According to DFT (PBEsol), Au₂AgIn₂Sn (P4̄m2, no. 115) (biaxially strained by -2.25% in the (001) plane) has a volume of 22.5 Å³/atom.

According to DFT (r2SCAN), Rb₂WOCl₅ (I4mm, no. 107) (uniaxial [001] strain of +0.75%) has a lattice constant a of 6.966 Å, a lattice constant c of 10.07 Å, a density of 3.725 g/cm³, a mean distance to the nearest neighbour of 2.499 Å, a shortest distance from O to its first shell of neighbours of 1.705 Å and a longest distance from O to its first shell of neighbours of 1.705 Å.

According to hybrid DFT (HSE06), Li3CeBi2 (P-3m1) (-0.75% biaxial strain in the (10-10) plane) has a calculated band gap of 0.23 eV.

At the r²SCAN+D3(BJ)-ATM level, AgAlO₂ (I4̄2d, no. 122) shows a formation energy of -2.11 eV/atom.